Simulation summary

## cubic diamond (carbon), complex of a substitutional As dopant and a substitutional As dopant
HSE06 results
remark: shallow levels aren't counted
q_max (most positive stable charge): 2 e

## rhombohedral LAO, complex of a Sr substitutional on La and a H interstitial
HSE06 results
remark: shallow levels aren't counted
q_max (most positive stable charge): 1 e
most negative thermodynamically stable charge state: -2 e

## α-aluminum oxide, complex of a Cl substitutional on O and a Hf substitutional on Al
HSE06 results
remark: shallow levels aren't counted
q_max (most positive stable charge): 2 e